First-principles data

[GGA-PBEsol] Mo5RuPtAl (Pmm2), neutral H interstitial, 32-atom cell: N(E) within ~0.4 eV of E_F = 0.609 states/eV per atom
[HSE] ScSb (P6_3/mmc, no. 194), neutral Sb_{i}, 32 atoms/cell: N(E) within ~0.4 eV of E_F = 0.214 states/eV per atom
[r2SCAN+D3(BJ)+SOC] Sc4AuZnGa2 (R-3m, no. 166), neutral V_{Ga}, 32 atoms/cell: N(E) within ~0.4 eV of E_F = 0.660 states/eV per atom
[r2SCAN+rVV10] V2MoFe (P4/mmm, no. 123), neutral v_{V}, 32 atoms/cell: N(E) within ~0.4 eV of E_F = 0.679 states/eV per atom
[LDA] TlTe (C2/c, no. 15), Pb_{Tl}, 1 of 16 replaced (remark: doubtful): N(E) within ~0.4 eV of E_F = 0.232 states/eV per atom
[LDA] Ir2AuZn3 (C2/m, no. 12), Ga_{Zn} (8-fold site), 1 of 12 replaced: N(E) within ~0.4 eV of E_F = 0.231 states/eV per atom
[HSE] FePd5Au2 (I4/mmm): N(E) within ~0.4 eV of E_F = 0.485 states/eV per atom, largest local magnetic moment (spin contribution) = 3.922 μB
[r²SCAN] Sc6ZnSb2 (P-62m), Hf substituting for Sc (12-fold site), 5.56% Hf: N(E) within ~0.4 eV of E_F = 1.127 states/eV per atom
[HSE] Zr3TiMo2N6 (P-1), neutral N vacancy (next to 1 Mo, 2 Ti and 3 Zr), 36-atom cell: N(E) within ~0.4 eV of E_F = 0.293 states/eV per atom
[TM] Ta2CrSe4Te2 (P3m1), Bi substituting for Ta (site 1 of 2), 1 in 8: N(E) within ~0.4 eV of E_F = 0.544 states/eV per atom, spin polarisation near the Fermi level = 21.75 %, total spin magnetic moment of the cell = 7.642 μB, largest local magnetic moment (spin contribution) = 2.421 μB
[SCAN+rVV10] Ti2InN (P63/mmc), Nb substituting for Ti, 1 in 16: N(E) within ~0.4 eV of E_F = 0.499 states/eV per atom
[r2SCAN+SOC] NiSi2 (Fm-3m), Pt substituting for Si, 1 in 32 (remark: doubtful): N(E) within ~0.4 eV of E_F = 0.244 states/eV per atom
[GGA-PBEsol] Al4Hf2NbC6 (R-3m), Hg substituting for Al (4-fold site), 1 in 16: N(E) within ~0.4 eV of E_F = 0.212 states/eV per atom
[optPBE-vdW] Hf2MoGa5 (I4/mmm): N(E) within ~0.4 eV of E_F = 0.500 states/eV per atom
[r²SCAN] IrB (P-6m2, no. 187), C_{B}, 1 of 18 replaced: N(E) within ~0.4 eV of E_F = 0.322 states/eV per atom
[r2SCAN+rVV10] FeIr3 (Pm-3m, no. 221), Co_{Fe}, 1 of 8 replaced: N(E) within ~0.4 eV of E_F = 0.881 states/eV per atom, spin polarisation near the Fermi level = 15.84 %, total spin magnetic moment of the cell = 30.08 μB, largest local magnetic moment (spin contribution) = 3.288 μB
[TM] Ru4BeSn7 (Cm), middle pair: N(E) within ~0.4 eV of E_F = 0.594 states/eV per atom
[r²SCAN] Co4Pd3 (P3m1, no. 156), Cd_{Pd} (site 1 of 6), 5.56% Cd doping: N(E) within ~0.4 eV of E_F = 0.832 states/eV per atom, spin polarisation near the Fermi level = -66.93 %, total spin magnetic moment of the cell = 50.99 μB, largest local magnetic moment (spin contribution) = 2.168 μB
[r2SCAN+SOC] Ni2AuSn4 (R-3m), Mo substituting for Au, 1 in 4: N(E) within ~0.4 eV of E_F = 0.401 states/eV per atom
[SCAN] Ta3B2 (P4/mbm), Ga substituting for B, 12.5% Ga (remark: doubtful: the average over energy may be far from the value at the Fermi level itself, and can even change the other way): N(E) within ~0.4 eV of E_F = 0.281 states/eV per atom
[HISS] SrIn6Ga2 (P4/mmm, no. 123): N(E) within ~0.4 eV of E_F = 0.367 states/eV per atom
[r²SCAN] ScHf2TaC4 (P2/m): N(E) within ~0.4 eV of E_F = 0.138 states/eV per atom
[SCAN+rVV10] Mg4NiCu2 (R-3m): N(E) within ~0.4 eV of E_F = 0.374 states/eV per atom
[HSE] RuO2 (P42/mnm), Co substituting for Ru, 12.5% Co: N(E) within ~0.4 eV of E_F = 0.238 states/eV per atom